First-principles data

When Mg3BN3 (magnesium boron nitride) (space group P4/mmm) is calculated with HSE06+SOC, the undoped Seebeck coefficient (900 K) is -237 μV/K.
We ran HSE06+SOC on n-type carriers in BaTe2 (barium ditelluride) (space group Pnma) and found that its Seebeck coefficient at 300 K (doping 1e+18 per cm³) is -519 μV/K, its Seebeck coefficient at 300 K (doping 1e+19 per cm³) is -322 μV/K, its Seebeck coefficient at 300 K (doping 1e+20 per cm³) is -132 μV/K and its Seebeck coefficient at 300 K (doping 1e+21 per cm³) is -27 μV/K.